DFT results

H/Si(001)-(2×1), H-covered everywhere but the reaction site, reaction Si2H5* + H* → SiH2* + SiH4(g) (elimination from an adsorbed fragment; the group's SiH3 leaves with the other site's H, and its Si atom bonds to that site) at the two atoms of one dimer (Ge-Si2H5 and Ge-H), surface supercell of 2.36 nm² by HSE06-D3(BJ)//r²SCAN+rVV10 (remark: not checked against measurements; a lower path may exist) -> activation energy E<sub>a</sub> 2.37 eV, energy barrier of the reverse surface reaction, from adsorbed products 1.38 eV, overall reaction barrier, maximum energy rise from any state to a subsequent state, including product desorption 2.37 eV
SiO<sub>2</sub>(101) surface (α-cristobalite) bearing 4.9 OH/nm² as single silanols, reaction O-Hf(NEtMe)3* + H2 → O-HfH(NEtMe)2* + HNEtMe (co-reactant's ligand exchange; following O-H* + Hf(NEtMe)4 → O-Hf(NEtMe)3* + HNEtMe; the grafted Hf is bonded to one O and one OH of the surface), surface supercell of 1.63 nm² by ωB97M-V//r²SCAN+rVV10 (remark: r2SCAN+rVV10 missed its lab check on barriers; a lower path may exist) -> E<sub>a</sub> from the adsorbed state 1.14 eV, relative energy of the transition state (zero = separated reactants) 1.04 eV, energy barrier of the reverse surface reaction, from adsorbed products 0.58 eV, overall reaction barrier, maximum energy rise from any state to a subsequent state, including product desorption 1.16 eV
otherwise H-terminated Si(110), reaction BH3(g) → BH2* + H* (dissociative adsorption) at two bonded surface atoms (bare Si and bare Si), surface supercell of 1.25 nm² by r²SCAN+rVV10 (remark: this method missed its lab check on barriers; a higher saddle may lie on the way; the saddle covers only a later part of the step) -> forward barrier from the beginning of the reaction path 0.03 eV, relative energy of the transition state (zero = separated reactants) -1.92 eV, activation energy of the reverse reaction 0.30 eV
bare W(110) surface, reaction MoO2Cl2 → MoO2Cl2* (between the inhibitors) at a full inhibitor layer of pyridine (bound by pyridine → C5H4N* + ½ H2; 4.7 per nm²), supercell area of 1.48 nm² by optB88-vdW//r²SCAN+rVV10 (remark: not checked against measurements; the adsorbed precursor is ionized, so this holds only at about one per cell; the inhibitors move aside, over an unknown barrier; the top may be a constrained point on the way into the layer) -> activation barrier relative to the adsorbed state 0.71 eV
otherwise H-terminated Ge(110), reaction GeH3C4H9(g) → GeH2C4H9* + H* (dissociative adsorption) at two bonded surface atoms (bare Ge and bare Ge), surface supercell of 1.36 nm² by rev-vdW-DF2//r²SCAN+rVV10 (remark: r2SCAN+rVV10 missed its lab check on barriers) -> E<sub>a</sub> from the adsorbed state 0.78 eV, relative energy of the transition state (zero = separated reactants) 0.27 eV, activation energy of the reverse reaction 1.76 eV, overall barrier height, largest energy difference between any state and a later, higher one 0.78 eV
hydroxylated α-Al2O3(0001), with 15.3 bridging OH per nm², reaction O-H* + SiMe3(NEt2) → O-SiMe3* + HNEt2 (first ligand exchange), 1.37 nm² cell by HSE06-D3(BJ)//r²SCAN+rVV10 (remark: r2SCAN+rVV10 missed its lab check on barriers) -> E<sub>a</sub> from the adsorbed state 2.16 eV, relative energy of the transition state (zero = separated reactants) 1.26 eV, energy barrier of the reverse surface reaction, from adsorbed products 2.46 eV, overall reaction barrier, maximum energy rise from any state to a subsequent state, including product desorption 2.16 eV
Cu2O(100) with 5.6 bridging OH per nm² (a model of copper's native oxide), reaction butanal → C4H7O* + H* (as an enolate), 1.43 nm² cell by r²SCAN+rVV10 (remark: this method missed its lab check on barriers; a lower path may exist) -> activation barrier relative to the adsorbed state 1.44 eV, ΔE<sub>TS</sub> (vs. separated reactants) 0.70 eV
NH<sub>2</sub>/NH-terminated amorphous Si<sub>3</sub>N<sub>4</sub> (4.3 NH<sub>2</sub>/nm², 4.3 NH/nm²), reaction C3H4F3S* → C3H3F3 + S* + H* at a full inhibitor layer of CF3C2H4SH (bound by CF3C2H4SH + NH2* → C3H4SF3* + NH3; 3.4 per nm²), supercell area of 1.16 nm² by HSE06-D3(BJ)//r²SCAN+rVV10 (remark: r2SCAN+rVV10 missed its lab check on layers' densities and losses; its edge-sharing tetrahedra may be unusually reactive; one patch of a glass that a learned potential made; the slab has a lower form) -> reaction barrier 2.13 eV, ΔE<sub>rxn</sub> (adsorbed products) 1.20 eV, reaction energy with products at infinite separation 1.61 eV, E<sub>des</sub> of the gaseous product 0.42 eV
clean (100) surface of TiN, reaction MoF6 → MoF5* + F*, supercell area of 1.16 nm² by RPBE//r²SCAN+rVV10 (remark: r2SCAN+rVV10 missed its lab check on barriers; a structure isn't fully relaxed; the path was followed in a higher electronic state) -> activation barrier relative to the adsorbed state 0.37 eV, ΔE<sub>TS</sub> (vs. separated reactants) -2.13 eV
fluorinated (-111)-oriented slab of monoclinic HfO<sub>2</sub> with 18.3 × 10¹⁴ fluorine atoms per cm², ligand transfer F* + SiHCl(CH3)2 → Cl* + SiHF(CH3)2, which hands Cl to a top Hf atom (originally bonded to 5 F and 3 O), cell area 1.31 nm² by RPBE//r²SCAN+rVV10 (remark: r2SCAN+rVV10 missed its lab check on barriers; a lower path may exist; the starting site has a lower form; the surface is metastable, as it has a lower form) -> E<sub>a</sub> from the adsorbed state 1.81 eV, apparent activation barrier relative to the separated reactants 2.18 eV, transition-state energy relative to the adsorbed products 0.18 eV
AlN(0001), with NH2 on three in four of the top Al atoms and NH3 on the rest, reaction N-H* + Si(nPr)(OMe)3 → N-Si(nPr)(OMe)2* + MeOH (Si(nPr)(OMe)3 = trimethoxy(propyl)silane), 1.00 nm² cell by optB88-vdW//r²SCAN+rVV10 (remark: r2SCAN+rVV10 missed its lab check on barriers; a higher saddle may lie on the way; the polar slab has an unscreened field) -> activation barrier relative to the adsorbed state 1.73 eV, ΔE<sub>TS</sub> (vs. separated reactants) 0.74 eV
Al<sub>2</sub>SiO<sub>5</sub> in the amorphous state, reaction Si-O + NH3 → Si-NH2 + H-O of one molecule with one Si-O bond, at one 1.61 Å bond of the attacked SiO4 unit, selected for low transition-state energy, the leaving O bridging 1 Si and 1 Al at an angle of 122° by PBE0-D3(BJ) on r²SCAN+rVV10 geometries (remark: barely checked against measurements; a learned potential made the glass; other bonds change too; probably about 0.2 eV too low, to judge by coupled cluster on molecules; the search is unsure in glasses with a metal; includes the molecule's move from another atom, where it may react more easily; the attacked bond doesn't fully break) -> energy barrier relative to the most stable pre-reaction complex at the bond 1.21 eV
amorphous MoO3 with 4.1 OH per nm² (a model of molybdenum's native oxide), reaction Hf(NMe2)4 → Hf(NMe2)3* + NMe2* (Hf(NMe2)4 = tetrakis(dimethylamido)hafnium), 1.46 nm² cell by optB88-vdW//r²SCAN+rVV10 (remark: r2SCAN+rVV10 missed its lab check on barriers; an electron probably moves on adsorption; from a constrained structure, not a true saddle; one patch of a glass that a learned potential made) -> activation barrier relative to the adsorbed state 0.88 eV
bare Mo(110) surface, reaction aniline → C6H6N* + H* (by C-H scission), supercell area of 1.12 nm² by RPBE//r²SCAN+rVV10 (remark: r2SCAN+rVV10 missed its lab check on barriers) -> activation barrier relative to the adsorbed state 0.92 eV, ΔE<sub>TS</sub> (vs. separated reactants) -0.36 eV
HfF<sub>4</sub> (amorphous), ligand transfer F* + Hacac → acac* + HF, which hands acac to a top Hf atom (originally bonded to 6 F), cell area 1.39 nm² by HSE06-D3(BJ)//r²SCAN+rVV10 (remark: r2SCAN+rVV10 missed its lab check on barriers; a higher saddle may lie on the way; one site of one small amorphous model) -> E<sub>a</sub> from the adsorbed state 0.83 eV, apparent activation barrier relative to the separated reactants -0.86 eV, transition-state energy relative to the adsorbed products 0.17 eV, overall activation energy with desorption included, taken as the largest climb from any state to a later one 0.87 eV
Hf<sub>2</sub>Si<sub>2</sub>O<sub>5</sub>N<sub>2</sub> in the amorphous state, reaction Si-N + NH3 → Si-NH2 + H-N of one molecule with one Si-N bond, reaction at the bond whose TS lies lowest of those examined by r²SCAN+rVV10 (remark: barely checked against measurements; a learned potential made the glass; probably about 0.2 eV too low, to judge by coupled cluster on molecules; the search is unsure in glasses with a metal; a higher saddle may lie on the way; includes the molecule's move from another atom, where it may react more easily) -> energy barrier relative to the most stable pre-reaction complex at the bond 0.41 eV
H-passivated Si(001)-2×1, except at the reaction site, with a single C atom in the closest non-bonded top-layer site of the same type, reaction SiH2Cl2(g) → SiH2Cl* + Cl* (dissociative adsorption) at the two atoms of one dimer (bare Si and bare Si), surface supercell of 2.36 nm² by HSE06-D3(BJ)//r²SCAN+rVV10 with a CCSD(T) cluster correction (remark: r2SCAN+rVV10 missed its lab check on barriers) -> E<sub>a</sub> from the adsorbed state 0.29 eV, relative energy of the transition state (zero = separated reactants) -0.21 eV, activation energy of the reverse reaction 2.17 eV, overall barrier height, largest energy difference between any state and a later, higher one 0.29 eV
fluorinated wurtzite ZnO(10-10), with 11.9 F per nm², ligand transfer F* + GeCl4 → Cl* + GeFCl3, which hands Cl to a top Zn atom (originally bonded to 4 F and 1 O), 1.34 nm² cell by ωB97M-V//r²SCAN+rVV10 (remark: r2SCAN+rVV10 missed its lab check on barriers; the surface is metastable, as it has a lower form) -> E<sub>a</sub> from the adsorbed state 0.56 eV, apparent activation barrier relative to the separated reactants -0.01 eV, transition-state energy relative to the adsorbed products 0.93 eV, overall activation energy with desorption included, taken as the largest climb from any state to a later one 0.56 eV
a-Ta<sub>2</sub>O<sub>5</sub> with an OH site density of 4.7 sites/nm², reaction OH* + BuPO3H2 → O2P(OH)Bu* + H2O (BuPO3H2 = butylphosphonic acid), supercell area of 1.27 nm² by HSE06-D3(BJ)//r²SCAN+rVV10 (remark: r2SCAN+rVV10 missed its lab check on barriers; a higher saddle may lie on the way; a lower path may exist; one patch of a glass that a learned potential made; the slab has a lower form) -> activation barrier relative to the adsorbed state 0.09 eV, ΔE<sub>TS</sub> (vs. separated reactants) -2.19 eV
Ru(0001), with a quarter layer of O in hcp hollows (2×2), reaction MoO2Cl2 → MoOCl2* + O*, 1.01 nm² cell by rev-vdW-DF2//r²SCAN+rVV10 (remark: r2SCAN+rVV10 missed its lab check on barriers; a higher saddle may lie on the way) -> activation barrier relative to the adsorbed state 0.55 eV, ΔE<sub>TS</sub> (vs. separated reactants) -1.42 eV
LaF3(0001), ligand transfer F* + SiBr4 → Br* + SiFBr3, which hands Br to a top La atom (originally bonded to 9 F), 1.33 nm² cell by HSE06-D3(BJ)//r²SCAN+rVV10 (remark: r2SCAN+rVV10 missed its lab check on barriers) -> E<sub>a</sub> from the adsorbed state 0.26 eV, apparent activation barrier relative to the separated reactants -0.60 eV, transition-state energy relative to the adsorbed products 1.03 eV, overall activation energy with desorption included, taken as the largest climb from any state to a later one 0.81 eV
Si(001)-(2×1)-H surface, one Ga atom located just below the surface reaction site, reaction H* + H* → H2(g) (recombinative desorption) at neighbouring atoms of two dimers in one row (Si-H and Si-H), surface supercell of 2.36 nm² by RPBE//r²SCAN+rVV10 (remark: r2SCAN+rVV10 missed its lab check on barriers) -> activation energy E<sub>a</sub> 1.91 eV, energy barrier of the reverse surface reaction, from adsorbed products 0.53 eV
borophosphosilicate glass (Si<sub>28</sub>B<sub>6</sub>P<sub>4</sub>O<sub>75</sub>, B:P:Si = 3:2:14), reaction P=O + NH3 → P(NH2)-OH of one molecule with one P=O bond, reaction at the bond whose TS lies lowest of those examined by r²SCAN+rVV10 (remark: barely checked against measurements; the glass is a bond-switching model; probably about 0.2 eV too low, to judge by coupled cluster on molecules) -> energy barrier relative to the most stable pre-reaction complex at the bond 1.49 eV